DFT results

HfVO4 in Cmmm, no. 65, +2.25% uniaxial deformation along [001], cell otherwise fixed
functional: r²SCAN
largest spin moment on one atom: 1.028 μB

Ni3SO6 in R3, on the lattice of Ni3SeO6
functional: r²SCAN
largest spin moment on one atom: 1.654 μB